β-sodium gallate, (010)-oriented surface, 10.8 Å thin film
functional: BEEF-vdW
calculated direct gap Eg,dir: 2.474 eV

silver copper aluminum sulfide AgCuAl2S4 (No. 121), Ge_Al, sublattice concentration 1/8
functional: MACE-MPA-0 (machine-learned potential)
substitution energy: 2.53 eV

intermetallic Mn2Pd3Au6 (No. 12)
functional: PET-OMat-S (machine-learned potential)
minimum optical phonon frequency ω_min at the Γ point (imaginary modes negative): 46.10 1/cm

CuSO4 (copper(II) sulfate) (No. 11)
functional: HISS
remark: not the ground state
electron effective mass: 3.62 mₑ

YCuSTe (No. 14)
functional: vdW-DF3-opt1
atomic volume: 21.0 Å³/atom

Hg6SSe5 (Cm), neutral Se interstitial, 24-atom cell, from the pure elements
functional: DFT-r2SCAN
remark: doubtful: it includes the strain energy of another functional's geometry
defect formation energy: 1.19 eV

intermetallic Ba5Ag (No. 123)
functional: OFR2
average DOS within approximately ±0.2 eV of the Fermi level: 1.406 states/eV per atom

In3S4 (Cmmm)
functional: DFT-r2SCAN
calculated energy gap: 0.00 eV

ZrTiAg8 (C2/m)
functional: SevenNet-l3i5 (machine-learned potential)
transverse wave speed cT in a polycrystalline solid: 1.719 km s⁻¹
θD from elastic constants: 219.5 K

intermetallic Pd6Au5Al (No. 71)
functional: DFT-HSE06
remark: doubtful: it includes the strain energy of another functional's geometry
ΔHf: -0.37 eV/atom

intermetallic Ti3Sn (No. 221)
functional: N12
average DOS within approximately ±0.4 eV of the Fermi level: 1.535 states/eV per atom

cesium rubidium telluride CsRbTe3 (No. 36), (110)-oriented surface, 13.7 Å thin film
functional: AM05
valence band maximum below the vacuum level: 3.66 eV

Pb4CdS3Se2 (No. 160)
functional: r2SCAN+rVV10+SOC
remark: doubtful
electron effective mass: 0.13 mₑ

UBi2 (uranium dibismuthide) (No. 129)
functional: rMS-RPBEl
remark: not the ground state
average DOS within approximately ±0.2 eV of the Fermi level: 2.271 states/eV per atom
spin polarization around the Fermi energy: 81.56 %
maximum spin magnetic moment on a single atom: 2.089 Bohr magnetons
measured: ordered moment = 2.1 μB (for U, 80 K)

thallium copper selenide TlCuSe (No. 129), neutral Se_Tl, 24-atom supercell, referenced to the pure elements
functional: r2SCAN+rVV10
defect formation energy: 0.54 eV

intermetallic MgAg8Sn2 (No. 12), (110)-oriented surface, 3.9 Å thin film
functional: HSE12s
average DOS within approximately ±0.2 eV of the Fermi level: 0.364 states/eV per atom

delafossite YCuO2 (R-3m), Rh substituting for Cu, 1 in 7
functional: DD-r2SCANH
calculated maximum bandgap in the neighbourhood of the Fermi energy: 3.141 eV
calculated occupied-unoccupied gap: 3.141 eV
net μ_spin per cell: 2 Bohr magnetons
maximum spin magnetic moment on a single atom: 1.445 Bohr magnetons
measured: undoped YCuO2 (phase not stated): optical gap = 3.5 eV

Y3ScAl2In2N8 (No. 10)
functional: MACE-MPA-0 (machine-learned potential)
ΔHf: -0.98 eV/atom

intermetallic SrRh2Zn2 (No. 139), neutral Zn_Rh (6-fold site), 30-atom supercell, referenced to the pure elements
functional: DFT-PBEsol
defect formation energy: -0.04 eV

SrTiF6 (strontium hexafluorotitanate) (No. 225), (001)-oriented surface, 12.8 Å thin film
functional: optB88-vdW
valence band maximum below the vacuum level: 9.11 eV

CuHfNS (No. 166)
functional: DFT-PBEsol
calculated maximum bandgap in the neighbourhood of the Fermi energy: 0.836 eV
calculated occupied-unoccupied gap: 0.836 eV

intermetallic Mg2Y3In (No. 123)
functional: PET-OMAD-S (machine-learned potential)
minimum optical phonon frequency ω_min at the Γ point (imaginary modes negative): 79.11 1/cm

NiAs-type aluminum arsenide (No. 194), Mn_Al, sublattice concentration 1/18
functional: DFT-r2SCAN
substitution energy: -0.15 eV

ordered PbS0.2Se0.8 (No. 87)
functional: DFT-HSE06
calculated direct gap Eg,dir: 0.817 eV
hole conductivity effective mass (directional harmonic mean): 0.136 mₑ